According to optB88-vdW//rev-vdW-DF2, CH₂NH adsorbed on the Si-terminated (101̄1) surface of hexagonal MoSi₂ (remark: the same calculation in rev-vdW-DF2 missed its lab check on binding energies) has a ΔG_ads (harmonic approximation, 200 °C, 10 Pa) of -0.71 eV, a ΔG_ads (harmonic approximation, 300 °C, 10 Pa) of -0.43 eV and a ΔG_ads (harmonic approximation, 400 °C, 10 Pa) of -0.15 eV. According to r²SCAN+rVV10//rev-vdW-DF2, N2 adsorbed on Si-terminated tetragonal WSi2(112) (remark: the same calculation in rev-vdW-DF2 missed its lab check on binding energies) has a ΔG_ads (harmonic approximation, 200 °C, 10 Pa) of 0.74 eV, a ΔG_ads (harmonic approximation, 300 °C, 10 Pa) of 0.91 eV and a ΔG_ads (harmonic approximation, 400 °C, 10 Pa) of 1.08 eV. At the optB88-vdW//rev-vdW-DF2 level, Ni(dmap)2 adsorbed on Al/Ni-terminated NiAl(110) (dmap: 1-dimethylamino-2-propoxide) (remark: the same calculation in rev-vdW-DF2 missed its lab check on binding energies) shows a ΔG_ads (harmonic approximation, 200 °C, 10 Pa) of -0.96 eV, a ΔG_ads (harmonic approximation, 300 °C, 10 Pa) of -0.69 eV and a ΔG_ads (harmonic approximation, 400 °C, 10 Pa) of -0.41 eV. According to optB88-vdW//rev-vdW-DF2, AlH₂I adsorbate on RuAl(100), Al-terminated (remark: the same calculation in rev-vdW-DF2 missed its lab check on binding energies) has a ΔG_ads (harmonic approximation, 200 °C, 10 Pa) of -1.19 eV, a ΔG_ads (harmonic approximation, 300 °C, 10 Pa) of -0.91 eV and a ΔG_ads (harmonic approximation, 400 °C, 10 Pa) of -0.63 eV. According to RPBE//rev-vdW-DF2, PtF₅ on the Si-terminated PtSi(011) surface (axes b < a < c) (remark: the same calculation in rev-vdW-DF2 missed its lab check on binding energies; some starts fell apart, so it may be short-lived) has a ΔG_ads (harmonic approximation, 200 °C, 10 Pa) of -3.91 eV, a ΔG_ads (harmonic approximation, 300 °C, 10 Pa) of -3.65 eV and a ΔG_ads (harmonic approximation, 400 °C, 10 Pa) of -3.38 eV. At the r²SCAN+rVV10//rev-vdW-DF2 level, Ti(N(CH3)2)3Cp adsorbed on Si-terminated C54-TiSi2(111) (remark: the same calculation in rev-vdW-DF2 missed its lab check on binding energies) shows a ΔG_ads (harmonic approximation, 200 °C, 10 Pa) of 0.31 eV, a ΔG_ads (harmonic approximation, 300 °C, 10 Pa) of 0.64 eV and a ΔG_ads (harmonic approximation, 400 °C, 10 Pa) of 0.96 eV. According to optB88-vdW//rev-vdW-DF2, CH₃C(O)CHCCH₂/Al₃Sc(111) with mixed Al/Sc termination (remark: the same calculation in rev-vdW-DF2 missed its lab check on binding energies) has a ΔG_ads (harmonic approximation, 200 °C, 10 Pa) of -1.81 eV, a ΔG_ads (harmonic approximation, 300 °C, 10 Pa) of -1.50 eV and a ΔG_ads (harmonic approximation, 400 °C, 10 Pa) of -1.19 eV. According to optB88-vdW//rev-vdW-DF2, the Si-terminated TiSi(210) slab with TiI₃ adsorbed (bulk axes b < c < a) (remark: the same calculation in rev-vdW-DF2 missed its lab check on binding energies) has a ΔG_ads (harmonic approximation, 200 °C, 10 Pa) of -2.25 eV, a ΔG_ads (harmonic approximation, 300 °C, 10 Pa) of -1.96 eV and a ΔG_ads (harmonic approximation, 400 °C, 10 Pa) of -1.67 eV. At the rev-vdW-DF2 level, SiH3N(C(CH3)(NCH3))(CH3) adsorbed on Cu(111) (remark: this method missed its lab check on binding energies; some starts fell apart, so it may be short-lived) shows a ΔG_ads (harmonic approximation, 200 °C, 10 Pa) of 0.58 eV, a ΔG_ads (harmonic approximation, 300 °C, 10 Pa) of 0.89 eV and a ΔG_ads (harmonic approximation, 400 °C, 10 Pa) of 1.20 eV. According to optB88-vdW//rev-vdW-DF2, SiCl3N(C(CH3)(NCH(CH3)2))(CH(CH3)2) adsorbed on Si-terminated NiSi2(111) (remark: the same calculation in rev-vdW-DF2 missed its lab check on binding energies; a lower, chelated state may have been missed) has a ΔG_ads (harmonic approximation, 200 °C, 10 Pa) of 0.78 eV, a ΔG_ads (harmonic approximation, 300 °C, 10 Pa) of 1.06 eV and a ΔG_ads (harmonic approximation, 400 °C, 10 Pa) of 1.34 eV. At the r²SCAN+rVV10//rev-vdW-DF2 level, surface-bound CH₂CHCCH on aluminum-terminated θ-CuAl₂(001) (remark: the same calculation in rev-vdW-DF2 missed its lab check on binding energies) shows a ΔG_ads (harmonic approximation, 200 °C, 10 Pa) of -1.37 eV, a ΔG_ads (harmonic approximation, 300 °C, 10 Pa) of -1.07 eV and a ΔG_ads (harmonic approximation, 400 °C, 10 Pa) of -0.77 eV. At the rev-vdW-DF2 level, Hacac adsorbed on Ru/Si-terminated CsCl-type RuSi(110) (Hacac: acetylacetone (enol)) (remark: this method missed its lab check on binding energies) shows a ΔG_ads (harmonic approximation, 200 °C, 10 Pa) of 0.64 eV, a ΔG_ads (harmonic approximation, 300 °C, 10 Pa) of 0.95 eV and a ΔG_ads (harmonic approximation, 400 °C, 10 Pa) of 1.26 eV.